DFT results

crystal & symmetry & system & functional & remark & result \\
\hline
bare TiO2 anatase (101) surface & - & N atom (in C8H24N4Ta; bonded to 2 C and Ta, and to Ti of the surface; one of 3 alike) of the adsorbed product of the step Ta(NMe2)5 → Ta(NMe2)4* + NMe2*, θ = 0.86 nm⁻² & r2SCAN on r2SCAN+rVV10 geometries & the product may have lower forms & Bader charge of N (ground state) -1.24 e; Bader charge of N (with the core hole, counting its charge) -1.19 e; adsorbate's gain of Bader electrons with the core hole (which overstates the charge transfer) 0.31; range of the initial-state N 1s shifts over the like atoms (highest less lowest) 0.14 eV \\
cubic SrTiO3 (Pm-3m) with W on 12.5% of the Ti sites (2.1×10²¹ cm⁻³) & - & periodic array of neutral dopants, at the undoped r2SCAN lattice, no spin-orbit coupling & LAK on r2SCAN geometries & not checked against measurements & band velocity relative to the undoped band's (corrected for the array's band folding, at the Fermi surface) 1.02; spectral weight kept by the unfolded band (at the Fermi surface) 94 %; share of the band on W (at the Fermi surface) 21 %; share of the band on the replaced atom before doping (at the Fermi surface) 12 % \\
indium zinc oxide (amorphous, 5 In per 1 Zn) & - & O atom (neighbours In at 2.12 Å (which has 6 O), In at 2.15 Å (5 O), In at 2.18 Å (6 O)), quenched structure 1, no defects, broadening of 1 eV, energy axis shifted so the ZnO peak matches experiment & r2SCAN with half a core hole & such values missed their lab check; a learned potential made the glass & onset of the O K-edge absorption (where the cross-section reaches 0.25 Mb) 530.69 eV; centroid of the O K-edge absorption (over 528 to 548 eV) 538.12 eV; peak energy of the O K-edge absorption (1st of 2 peaks) 533.1 eV; peak energy of the O K-edge absorption (2nd of 2 peaks) 538.9 eV \\
interstitially incorporated Ni in amorphous ZnSnO3 & - & +2 charge state, Fermi level at the middle of the gap, averaged over supercells using the most stable site in each & r²SCAN & not checked against measurements; a learned potential made the glass & solution energy (against bulk Ni) -1.40 eV; solution energy (against a free Ni atom) -5.99 eV \\
Mg in fcc Ir (at the Σ5 (001) twist GB) & - & substitutional at Ir site, 2.71 solute atoms/nm² & PBEsol + Landauer transport & the same calculation in r2SCAN missed its lab check on pure metals' clean boundaries; may not be converged & specific resistance added to the clean boundary's 0.206 fΩ m²; specific resistance 0.807 fΩ m²; mean electron reflection probability 62.2 %; Landauer conductance per area 0.7711 ×10¹⁵ S/m² \\
2×1-reconstructed Si(100) surface with each dimer atom capped by a single hydrogen atom & - & reaction Si-H* + GaEt3 → Si-Et* + GaHEt2 (ligand's swap with surface hydrogen), calculated in a cell of 1.18 square nanometers & r2SCAN+rVV10 & its k-points omit Γ, so the gap may be too wide & highest occupied level of the slab (before the step, relative to vacuum) -5.25 eV; lowest unoccupied level of the slab (before the step, relative to vacuum) -3.56 eV; highest occupied level of the slab (after the step, with any gaseous product gone, relative to vacuum) -5.05 eV \\
W self-diffusion along the Σ5 (001) twist grain boundary in bcc W & - & - & GGA-PBEsol & the same calculation in r2SCAN missed its lab check & activation energy including any defect formation (along [310]) 2.36 eV; activation energy including any defect formation (along [-130]) 2.36 eV; activation energy in the easiest direction minus the bulk's -2.79 eV \\
a-SiO2 after densification & - & reaction Si-O + H2 → Si-H + H-O of one molecule with one Si-O bond, breaking one 1.65 Å bond, chosen for its low saddle-point energy, between an attacked Si with 4 O ligands and a leaving O linking 2 Si at an angle of 124° & rev-vdW-DF2 on r2SCAN+rVV10 geometries & not checked against measurements; the glass is a bond-switching model & energy of the molecule beside the bond before it reacts (relative to the free gas and the empty glass) 0.37 eV \\
bare (111)-oriented rhodium surface & - & Cl atom (bonded to 3 Rh of the surface) of the adsorbed product of the step TaCl5 → TaCl4* + Cl*, θ = 1.01 nm⁻² & r2SCAN ΔSCF on r2SCAN+rVV10 geometries & its lab check passed, but had no case like this; the product may have lower forms & core-level Cl 2p3/2 binding energy (from the Fermi level, calibrated to one measured line) 198.52 eV \\
one O2 molecule on free-standing 1L 1H-MoS2 with a closest-spaced pair of S vacancies, one in the upper and one in the lower face & - & at the physisorption minimum & HSE06-D3(BJ) on r2SCAN+rVV10 geometries & the molecule can also react with the sheet & net spin moment 2 μB; calculated gap between the filled and empty levels at Γ (in a periodic sheet of 79 atoms) 1.68 eV \\
bixbyite In2O3 & Ia-3, No. 206 & Tc dopant on an In site (Tc_In), In site, CN = 6 (O), d_avg = 2.18 Å, M = 2 μB (q = +2), 3 μB (q = +1), metastable at q = +2 & HISS & the host also self-traps holes; from an extrapolated curve; such barriers missed their lab check, and real ones can be far lower & classical capture barrier from the configuration-coordinate curves (hole capture at charge +1) 0.00 eV \\
OsAl & Pm-3m, No. 221 & Ir diffusion by exchange with a vacancy, occupying the Al lattice site, associated with a missing Al atom & optB86b-vdW on r2SCAN geometries & not checked against measurements; in the lowest pair an atom of Os has filled the Al vacancy and left its own site empty & solute-vacancy binding energy (positive if they attract) 1.21 eV \\
AlAs & F-43m, No. 216 & relaxed [111] tensile loading at a fixed hydrostatic pressure of 4 GPa, with the pressurized crystal as the stress and strain reference & r²SCAN & - & transverse strain (along [1-10], at 1% tensile strain) -0.2 %; transverse strain (along [1-10], at 2.5% tensile strain) -0.6 %; transverse strain (along [1-10], at 5% tensile strain) -1.0 %; transverse strain (along [1-10], at 7.5% tensile strain) -1.5 %; transverse strain (along [1-10], at 10% tensile strain) -1.8 %; transverse strain (along [1-10], at 12.5% tensile strain) -2.1 % \\
Cl/h-BN (one atom on a free-standing monolayer with a single N vacancy) & - & transition state for passage through the defect, whose two faces differ after relaxation, one taken as the upper & r2SCAN+rVV10 & - & harmonic wavenumber of the guest with the sheet held still (highest mode) 500 cm-1; harmonic wavenumber of the guest with the sheet held still (2nd highest mode) 428 cm-1; harmonic wavenumber of the guest with the sheet held still (3rd highest mode, negative if imaginary) -145 cm-1 \\
V_O near the m-ZrO2(001)/a-SiO2 interface & - & m-ZrO2, 5.9 Å from interface 2, 3×Zr coordination & HSE06 & one site in one model; this method missed its lab check & isotropic Zr-91 hyperfine coupling of the atom with the most spin (charge state +1) -78.9 MHz \\
amorphous InGaZnO4 of low density (4.75 g/cm³) & - & O atom (neighbours Ga at 1.80 Å (which has 4 O), In at 2.17 Å (5 O), In at 2.29 Å (5 O)), defect-free, quenched sample 6, 1 eV broadening, energy scale calibrated to ZnO's measured peak & r2SCAN with half a core hole & such values missed their lab check; a learned potential made the glass & onset of the O K-edge absorption (where the cross-section reaches 0.25 Mb) 531.15 eV; centroid of the O K-edge absorption (over 528 to 548 eV) 538.54 eV; peak energy of the O K-edge absorption (1st of 3 peaks) 533.3 eV; peak energy of the O K-edge absorption (2nd of 3 peaks) 539.0 eV; peak energy of the O K-edge absorption (3rd of 3 peaks) 543.4 eV \\
hexagonal La2O3 & - & vacancy–F defect pair (V_O–F_O), charge -1, spin 1, on the O site with 6 La at a mean 2.73 Å and the O site with 4 La at a mean 2.39 Å, about Cs symmetry, nucleus: La with 7 O at 2.32 to 2.75 Å, 6.62 Å from the atom with the most spin, mean of 2 alike & DD-PBE0 on HSE06 geometries & - & net spin on the atom (in its Voronoi cell) 0.004 electrons \\
As dangling bond (backed by one As, one Ga and one In) with added S near the interface of Al2O3 on As-terminated In0.5Ga0.5As(001) & - & 0.9 Å beneath the top (001) surface of In0.5Ga0.5As, As-terminated, in contact with Al2O3, interface 1 & HSE06 & one site in one model; shallow levels aren't counted; a lower structure may be missing; the passivant also bonds to other atoms & stable charge across the gap of In0.5Ga0.5As -1 e \\
indium gallium oxide (amorphous, 1 In per 2 Ga) & - & O atom (bonded to 2 In and 2 Ga; to 2 In and 1 Ga without the defect; 2.38 Å from the defect) at an O vacancy holding one H (charge -1; as H on metal; the missing O was bonded to 1 In and 2 Ga; nearest metals Ga at 1.5 Å, In at 1.6 Å, Ga at 2.3 Å, Ga at 3.3 Å and In at 3.4 Å) & r²SCAN & such values missed their lab check; a learned potential made the glass; metals trap two of the electrons, and in HSE06 such forms are almost never as stable as charge +1 & quadrupole coupling C_Q of ¹⁷O -2.80 MHz; field-gradient asymmetry η 0.61 \\
Si-terminated tetragonal WSi2(112) with subsurface interstitial P & - & 1.2 phosphorus atoms per nm², in the most stable of the sites lying up to 2.15 Å under the surface & rev-vdW-DF2 & a host atom moved far off its site; metastable, as a structure with a displaced host atom lies over 1 eV lower & vibrational frequency of P in the fixed host (lowest of three modes) 313 cm⁻¹; vibrational frequency of P in the fixed host (middle of three modes) 353 cm⁻¹; vibrational frequency of P in the fixed host (highest of three modes) 477 cm⁻¹ \\
gallium zinc oxide (amorphous, 2 Ga per 1 Zn) & - & O atom (bonded to 1 Ga and 3 Zn; 2.86 Å from the defect) at interstitial H (charge -1; as H on metal; nearest metals Zn at 1.6 Å, Ga at 1.8 Å, Ga at 2.9 Å, Zn at 3.1 Å and Zn at 3.2 Å) & HSE06 on r2SCAN geometries & such values missed their lab check; a learned potential made the glass; usually not the lowest form at this charge & quadrupole coupling C_Q of ¹⁷O -1.65 MHz \\
zincite (ZnO) & - & Rh dopant on a Zn site (Rh_Zn), RTA at 300 K, 1×10^20 uncharged defects per cm³, each with 3 unpaired electrons & r2SCAN + T-matrix and Boltzmann transport & this method missed its lab check; leaves out scattering by the defect's spin or reorientation & phonon frequency (below which 50% of the heat is carried) 2.6 THz; phonon mean free path (below which 50% of the heat is carried) 47 nm \\
one adsorbed V atom on an Hf(0001) substrate & - & - & r2SCAN+rVV10 & this method missed its lab check on barriers; the slab's magnetism may be an artefact & hopping diffusion barrier in the easiest direction 0.096 eV \\
beta-Ga2O3 & C2/m & Ca on Ga's site next to a vacancy of O, charge -1, on the O site with 3 Ga at 1.84 to 1.94 Å and the Ga site with 6 O at 1.94 to 2.07 Å & r²SCAN & the vacancy's electrons may be shared out unevenly & Bader charge of Ga (mean over 2 atoms 2.3 Å from the defect's centre) 1.29 e; Bader charge of O (mean over 4 atoms 2.5 Å from the defect's centre) -1.33 e; Bader charge of O (one atom 2.8 Å from the defect's centre) -1.32 e; Bader charge of O (one atom 2.9 Å from the defect's centre) -1.32 e; Bader charge of O (mean over 2 atoms 3.0 Å from the defect's centre) -1.29 e; Bader charge of O (one atom 3.2 Å from the defect's centre) -1.32 e \\